Computed values

decomposition of surface-bound CHNH to surface-bound CNH and hydrogen adatom on Ru(0001) by harmonic transition-state theory on RPBE//rev-vdW-DF2 -> base-10 logarithm of the forward reaction rate constant in s⁻¹ at 200 °C 7.4, base-10 logarithm of the forward reaction rate constant in s⁻¹ at 300 °C 8.5, base-10 logarithm of the forward reaction rate constant in s⁻¹ at 400 °C 9.2, base-10 logarithm of the per-site reverse rate constant in s⁻¹ at 300 °C and unit coverages 7.0